Simulation summary

## 4H-SiC (P63mc), interstitial Mo, 4H polytype, neutral
PBEsol (partly with r2SCAN force constants) + T-matrix results
remark: not checked against measurements; from a small supercell, whose images affect the defect strongly; the force constants are rough
minimum resonant phonon-scattering frequency, sharp or broad, from the phase shifts δ(ω): 6.3 THz